First-principles data

We ran r²SCAN on a freestanding 1.17-nm-thick (010)-oriented thin film of nickel monosilicide (NiSi) in Pnma (7 layers of atoms, upper face decorated with ordered chlorine adatoms at an areal density of 3.5 nm⁻²) and found that its perpendicular offset Δz of Cl above the highest-lying atom of the film is 1.96 Å and its shortest Cl–Si adsorbate–substrate distance is 2.10 Å.